Computed values

V_P near the interface of Al$_{2}$O$_{3}$ with the In-terminated (001) face of InP, 2.0 Å into the InP from interface 1, the upper cation-terminated (001) face of InP against Al$_{2}$O$_{3}$, site bonded to 4 In by DFT (r2SCAN) (remark: one site in one model; a metastable level in HSE06; the same calculation in HSE06 missed its lab check) → defect transition level (+3/+2) above E$_{V}$ of InP 0.24 eV